Computed values

CdHgSe$_2$ (P3m1, No. 156), at 3 gigapascals; MACE-MPA-0 (machine-learned potential); wavenumber of the lowest-lying optical phonon at the Brillouin zone centre (negative if imaginary) 21.31 cm^-1
CdS$_2$Zn (P$\bar{4}$m2, No. 115), under biaxial strain of +2.25% in the (001) plane; PBEsol; wavenumber of the lowest-lying optical phonon at the Brillouin zone centre (negative if imaginary) 70.05 cm^-1; mean high-frequency relative permittivity 6.286; polarization-averaged long-wavelength refractive index 2.507